Calculations on the reaction O-[C3H9Si]* + Ru(EtCp)2 → O-Ru(EtCp)* + [C3H9Si]EtCp (Ru(EtCp)2 = bis(ethylcyclopentadienyl)ruthenium) at a full inhibitor layer of hexamethyldisilazane (bound by SiMe3(NHSiMe3) + H* → SiC3H9* + SiC3H11N; 2.8 per nm²), less one molecule per cell, on a-SiO2 with an OH site density of 4.1 sites/nm² (1.45 nm² cell, gas at 10 Pa) with transition-state theory on r2SCAN+rVV10 (remark: not checked against measurements; a higher saddle may lie on the way; from a constrained structure, not a true saddle; one patch of a glass that a learned potential made; the separated products may be too high; the slab has a lower form; with estimated vibrations) yield a lg(r_net / s⁻¹) per site, competing pathways excluded, T = 150 °C of -40.5, a lg(r_net / s⁻¹) per site, competing pathways excluded, T = 250 °C of -33.4 and a lg(r_net / s⁻¹) per site, competing pathways excluded, T = 350 °C of -28.5.